First-principles data

TaHSeS (R3m, No. 160) was studied in r²SCAN+rVV10, where its quadrupole coupling size (S) equals 3.31 MHz and its highest NQR line (S) equals 1.65 MHz.
In<sub>2</sub>Bi (Fmmm, No. 69) was studied in r²SCAN+rVV10, where its quadrupole coupling size (Bi) equals 253 MHz and its highest NQR line (Bi) equals 41.9 MHz.
Within r2SCAN meta-GGA, MnCoSn<sub>4</sub> (I422, No. 97) is found to have a quadrupole coupling size (Co) of 25.4 MHz, a highest NQR line (Co) of 5.45 MHz, a field gradient Vzz (Sn) of -10.5 ×10²¹ V/m² and a field gradient's asymmetry (Sn) of 0.11.
Within r2SCAN meta-GGA, SrAu<sub>2</sub>Al (Pnma, No. 62) is found to have a quadrupole coupling size (Al) of 4.84 MHz and a highest NQR line (Al) of 1.43 MHz.
ScCoGe3 (Cmmm) was studied in r2SCAN meta-GGA, where its quadrupole coupling size (Co) equals 31.7 MHz and its highest NQR line (Co) equals 6.79 MHz.
Within r2SCAN meta-GGA, W4Mo4Cr (Fmmm) is found to have a quadrupole coupling size (Cr) of 0.898 MHz and a highest NQR line (Cr) of 0.507 MHz.
Within r2SCAN meta-GGA, SrPdAgGa<sub>2</sub> (I-4m2, No. 119) is found to have a quadrupole coupling size (Pd) of 86.5 MHz, a highest NQR line (Pd) of 25.9 MHz, a field gradient Vzz (Ag) of 5.32 ×10²¹ V/m², a field gradient's asymmetry (Ag) of 0.00, a field gradient Vzz (Ga) of 1.28 ×10²¹ V/m² and a field gradient's asymmetry (Ga) of 0.51.
Y<sub>2</sub>SnGe<sub>2</sub> (P4/mbm, No. 127) was studied in r2SCAN meta-GGA, where its quadrupole coupling size (Ge) equals 51.5 MHz and its highest NQR line (Ge) equals 8.58 MHz.